First-principles data

Task: estimate the PET-OMat-S (machine-learned potential) result for Pd2PtFe5 in Cmmm.
Answer: B_0 145 GPa

Task: estimate the DFT-PBEsol result for Ti2Co2Al in Immm, No. 71.
Answer: B_0 170 GPa

Task: estimate the MACE-MPA-0 (machine-learned potential) result for MnCuGa2 in P4/mmm.
Answer: B_0 108 GPa

Task: estimate the PET-OMat-S (machine-learned potential) result for Fe5Ga in P-3m1.
Answer: B_0 132 GPa

Q: What does PET-OMat-S (machine-learned potential) give for La4MgIn3 in R-3m, No. 166?
A: The B_0 is 43 GPa.

Q: What does EAM (force field) give for TaTi5Fe2 in P-4m2, No. 115 (remark: doubtful: the cell is unstable against strain in DFT)?
A: The B_0 is 135 GPa.

Q: What does DFT-PBEsol give for Li2BrI in P4/mmm?
A: The B_0 is 25 GPa.

Q: What does DFT-PBEsol give for Mg4Pt2PdIn in R-3m, No. 166?
A: The B_0 is 100 GPa.

Task: estimate the DFT-r2SCAN result for VCr in Imma, No. 74.
Answer: B_0 233 GPa

Task: estimate the MACE-MPA-0 (machine-learned potential) result for Nb2VW3 in P4/mmm.
Answer: B_0 272 GPa

Task: estimate the PET-OMat-S (machine-learned potential) result for CaAg2AlSe4 in I222, No. 23.
Answer: B_0 45 GPa

Q: What does DFT-PBEsol give for Nb3CAs in Cmcm, No. 63?
A: The B_0 is 215 GPa.

Task: estimate the MACE-MPA-0 (machine-learned potential) result for WRu3FeSi5 in P4mm.
Answer: B_0 287 GPa

Q: What does MACE-MPA-0 (machine-learned potential) give for Hf7Ru in I4/mmm, No. 139 (remark: doubtful: it relaxed to a cell whose proportions differ from the given one's by over 8%)?
A: The B_0 is 120 GPa.

Q: What does DFT-r2SCAN give for Rb2PbBr2I2 in I4/mmm, No. 139?
A: The B_0 is 14 GPa.

Task: estimate the SevenNet-l3i5 (machine-learned potential) result for LaZnGe in P63/mmc, No. 194.
Answer: B_0 68 GPa

Task: estimate the DFT-r2SCAN result for PtBi2 in C2/m, No. 12.
Answer: B_0 32 GPa

Q: What does EAM (force field) give for Pd5Al in Cmmm?
A: The B_0 is 162 GPa.

Task: estimate the DFT-HSE06 result for TiCo2Al5 in I4/mmm, No. 139.
Answer: B_0 142 GPa

Task: estimate the MACE-MPA-0 (machine-learned potential) result for MgMnCoPt in P-43m.
Answer: B_0 141 GPa

Task: estimate the DFT-PBEsol result for Cd2Ru3O8 in C2/m, No. 12.
Answer: B_0 156 GPa

Q: What does MACE-MPA-0 (machine-learned potential) give for Bi2Te3O10 in C2/c, No. 15 (remark: doubtful: it relaxed to a cell whose proportions differ from the given one's by over 8%)?
A: The B_0 is 24 GPa.

Task: estimate the DFT-r2SCAN result for Mg3PN3 in P63/mmc, No. 194 (at the lattice parameters of Mg3BN3).
Answer: B_0 128 GPa

Q: What does MACE-MPA-0 (machine-learned potential) give for Mn2Cr3GaS8 in R-3m, No. 166 (remark: not the ground state)?
A: The B_0 is 76 GPa.

Q: What does MACE-MPA-0 (machine-learned potential) give for NbTiW4CN5 in Pm, No. 6?
A: The B_0 is 361 GPa.

Q: What does AM05 give for Lu2ScInN in P4/mmm, No. 123?
A: The B_0 is 106 GPa.

Task: estimate the PET-OMat-S (machine-learned potential) result for Ta5Nb4 in I4/mmm, No. 139.
Answer: B_0 178 GPa

Q: What does PET-OMAD-S (machine-learned potential) give for V2Ti3Si4 in P21/c?
A: The B_0 is 154 GPa.

Q: What does DFT-r2SCAN give for ordered Cs0.5K2.5P in P3m1, No. 156?
A: The B_0 is 15 GPa.

Q: What does PET-OMAD-S (machine-learned potential) give for PbO in Fm-3m (on the lattice of BaO)?
A: The B_0 is 31 GPa.
In the lab, unstrained PbO (massicot, Pbcm) shows a bulk modulus of 23 GPa (compression).

Task: estimate the GAM result for CrRu2ZnN in P4/mmm, No. 123.
Answer: B_0 176 GPa

Task: estimate the SevenNet-0 (machine-learned potential) result for AuCu2Sn3 in P63/mmc, No. 194.
Answer: B_0 77 GPa